First-principles data

[GFN1-xTB (tight binding)] CSi₇ (R3), arsenic substitutional on silicon (As_Si) (site 3 of 3), site fraction 1/28: DOS within ~0.4 eV of EF = 0.256 states/eV per atom
[DFT (LDA)] WTaSe₃Te (P3m1), antimony substitutional on tungsten (Sb_W), site fraction 1/4: DOS within ~0.4 eV of EF = 0.586 states/eV per atom
[DFT-PBE] Ca₃Rh₄Sn₁₃ (Pm3̄n): DOS within ~0.4 eV of EF = 0.412 states/eV per atom
[DFT-PBE] CdSn₅O₆ (Pmm2), antimony substitutional on tin (Sb_Sn) (site 2 of 3), site fraction 1/10: DOS within ~0.4 eV of EF = 0.139 states/eV per atom
[MS2] Zr₂N (P4₂/mnm): DOS within ~0.4 eV of EF = 0.484 states/eV per atom
[DFT-PBEsol] TiNbRu2 (P4/mmm), under +1% of biaxial strain in the (001) plane (remark: doubtful): DOS within ~0.4 eV of EF = 0.834 states/eV per atom
[optB86b-vdW] SnGe₅Si₂ (P3m1), boron substitutional on silicon (B_Si) (site 2 of 2), site fraction 1/8 (remark: doubtful): DOS within ~0.4 eV of EF = 0.087 states/eV per atom
[DFT-PBEsol] L12 LaSn3 (Pm-3m), As substituting for Sn, 1 in 24: DOS within ~0.4 eV of EF = 0.565 states/eV per atom
[PBE+D3(BJ)] WVS₃Se (P3m1), neutral vanadium vacancy (Vac_V), supercell of 24 atoms: DOS within ~0.4 eV of EF = 0.365 states/eV per atom
[DFT-PBEsol] TiRh3 (Pm-3m), neutral Rh-on-Ti antisite, 32-atom cell: DOS within ~0.4 eV of EF = 0.876 states/eV per atom
[r²SCAN+D3(BJ)-ATM] ThSbTe (P4/nmm), lanthanum substitutional on thorium (La_Th), site fraction 1/8: DOS within ~0.4 eV of EF = 0.380 states/eV per atom
[DFT (LDA)] WC-type NbN (P-6m2) (remark: doubtful): DOS within ~0.4 eV of EF = 0.131 states/eV per atom
[DFT-PBEsol] Ti₃Ta₃Ru₄Cu₂ (P3̄m1): DOS within ~0.4 eV of EF = 0.599 states/eV per atom
[GFN1-xTB (tight binding)] MoSi3C4 (Cm), neutral Si vacancy (site 3 of 6), 32-atom cell: DOS within ~0.4 eV of EF = 0.365 states/eV per atom
[DFT-PBE] Sc2Nb2BC (Cm): DOS within ~0.4 eV of EF = 0.641 states/eV per atom
[DFT-PBE] FeCoNi (P3m1), neutral iron vacancy (V_Fe), 27-atom simulation cell, +1.5% equibiaxial strain parallel to (0001): DOS within ~0.4 eV of EF = 1.218 states/eV per atom, degree of spin polarisation around EF = -66.43 %, total spin magnetic moment of the cell = 42.15 Bohr magnetons, maximum local spin moment = 2.655 Bohr magnetons
[DFT-r2SCAN] Cr3Si-type Nb₃Al, tungsten substitutional on niobium (W_Nb), site fraction 1/24: DOS within ~0.4 eV of EF = 1.156 states/eV per atom
[DFT-r2SCAN] MoReS₂Te₂ (Imm2): DOS within ~0.4 eV of EF = 0.377 states/eV per atom
[DFT-PBEsol] VOCl, sulfur substitutional on chlorine (S_Cl) in a sheet, doped with 12.5% sulfur: DOS within ~0.4 eV of EF = 0.703 states/eV per atom, degree of spin polarisation around EF = 92.51 %, total spin magnetic moment of the cell = 15 Bohr magnetons, maximum local spin moment = 1.861 Bohr magnetons
[vdW-DF-cx] ThCr₄Al₈ (I4/mmm): DOS within ~0.4 eV of EF = 0.787 states/eV per atom, degree of spin polarisation around EF = -4.40 %, maximum local spin moment = 0.372 Bohr magnetons
[DFT-r2SCAN] HfTaNbC₃ (Imm2): DOS within ~0.4 eV of EF = 0.273 states/eV per atom
[DFT-r2SCAN] ZrVC₂ (R3̄m): DOS within ~0.4 eV of EF = 0.405 states/eV per atom
[PBE+D3(BJ)] MoVSSe₃ (P3m1): DOS within ~0.4 eV of EF = 0.335 states/eV per atom, degree of spin polarisation around EF = -26.24 %, maximum local spin moment = 0.757 Bohr magnetons
[DFT-PBE] HfTiN₂ (P2/m): DOS within ~0.4 eV of EF = 0.379 states/eV per atom